Q: What does PBEsol+DMFT give for the (10-10) surface of Ru-Co compound RuCo3 (P-3m1) (4.4 Å thin film)?
A: The calculated band gap is 0.00 eV.

Q: What does hybrid DFT (HSE06) give for the (010) surface of hafnium niobium vanadium nitride (Hf2NbVN4) (Cm) (7.8 Å thin film)?
A: The calculated band gap is 0.00 eV.

Task: estimate the DFT (LDA) result for B1 holmium antimonide.
Answer: calculated band gap 0.00 eV

Task: estimate the DFT (LDA) result for HgISbTe (Cm).
Answer: calculated band gap 0.80 eV